Simulation summary

tetragonal AgCuSn4 (P4/mmm, #123); LDA; formation energy per atom: 0.1 eV/atom